Simulation summary

Crystal  Space group  measured  Method  Result
MnTl2Se4  I-42d  -  r2SCAN  energy of formation -0.42 eV/atom
Li3AgTe4F20  I-4  -  r²SCAN+D4  energy of formation -2.40 eV/atom
Li4Ti3O8  C2  -  r2SCAN  energy of formation -2.92 eV/atom
Pt2LuSi2  Fmmm  -  r2SCAN  net moment 0.00 μB/atom
C4H2S4  P1  -  rev-vdW-DF2  volume 15.4 Å³/atom
OsRbO3F3  R3  -  r2SCAN  energy of formation -1.86 eV/atom
PbRaBr4  R-3m  -  HSE06  calculated least direct gap 4.71 eV
Pt2RhMn  P4/mmm  -  r2SCAN  net moment 0.00 μB/atom
NbI4  Cmc21  density 5.64 g/cm³ (α, X-ray density)  r²SCAN+rVV10  density 5.52 g/cm³; energy above competing phases -7 meV/atom; cohesive energy 3.09 eV/atom
Mo3Li5O8  R3m  -  r2SCAN  volume 8.9 Å³/atom
Hg4PdNi  P4/mmm  -  r2SCAN  bulk modulus 85 GPa
CuLu2LiTe4  P3m1  -  r²SCAN+rVV10  volume 27.1 Å³/atom